Computed values

[DFT-r2SCAN] Er2Fe6Co6P7 [P-6], (10-10) surface: surface energy γ = 1.83 J/m^2